compound & system & method & remark & base-10 logarithm of the per-site net rate in s⁻¹ at 150 °C, assuming no competing reactions & base-10 logarithm of the per-site net rate in s⁻¹ at 250 °C, assuming no competing reactions & base-10 logarithm of the per-site net rate in s⁻¹ at 350 °C, assuming no competing reactions \\
\hline
amorphous SiO$_{2}$ with 4.1 OH/nm² & reaction Ru(chd)(CO)3 → Ru(chd)(CO)2* + CO (Ru(chd)(CO)3 = tricarbonyl(1,3-cyclohexadiene)ruthenium) at a full inhibitor layer of acetic acid (bound by AcOH + OH* → C2H3O2* + H2O; 3.4 per nm²), 1.45 nm² surface unit cell, gas-phase pressure of 10 Pa & transition-state theory on ωB97M-V//r²SCAN+rVV10 & not checked against measurements; one patch of a glass that a learned potential made; the slab has a lower form; with estimated vibrations & -9.1 & -7.4 & -6.2 \\